Calculated properties

With DFT-r2SCAN, we obtain for an O atom (bonded to 4 Zn; 2.97 Å from the defect) at an O vacancy (charge +2; the missing O was bonded to 1 In, 1 Ga and 2 Zn; nearest metals Ga at 2.4 Å, In at 2.5 Å, Zn at 2.5 Å, Zn at 2.8 Å and Ga at 3.2 Å) in amorphous InGaZnO4 of low density (5.53 g/cm³) (remark: such values missed their lab check; a learned potential made the glass) a ¹⁷O quadrupole coupling constant (C_Q) of 2.93 MHz and an EFG tensor asymmetry of 0.33.